DFT results

DFT (r2SCAN) gives (111) cleavage through a layer of interstitial H in Rh (Fm-3m, #225) (Γ_H = 5.33 nm⁻² (1 per 3 primitive 2D cells), cell charge q = 0, cleaved between atomic planes spaced by 2.19 Å) (remark: r2SCAN probably overstates the clean faces' magnetism) a segregation energy per H atom from the bulk to the relaxed fracture surface (negative for an embrittler) of -0.85 eV and a relative change in relaxed W_sep vs. the pure crystal of -15.9 %.